First-principles data

Formula & Symmetry & Case & Theory & Result \\
\hline
TiNiCu2Al8 & P422 & -2.4% biaxial strain in the (110) plane & EAM (force field) & energy relative to the unstrained cell 2.696 meV/atom; mean in-plane stress, positive in tension -1.102 GPa \\
Bi₄Sb₂Te₉ & - & freestanding sheet, strained -0.5% along both in-plane axes & GGA-PBEsol & energy relative to the unstrained cell 0.379 meV/atom; mean in-plane stress, positive in tension -0.376 N/m \\
MgZnCl4 & P-4m2 & +1% uniaxial strain along [110] & rev-vdW-DF2 & energy relative to the unstrained cell 0.075 meV/atom; uniaxial stress, positive in tension 0.127 GPa \\
Ta6SnGe & Pm-3 & +0.5% biaxial strain in the (001) plane & PET-OMat-S (machine-learned potential) & energy relative to the unstrained cell 0.629 meV/atom; mean in-plane stress, positive in tension 1.092 GPa \\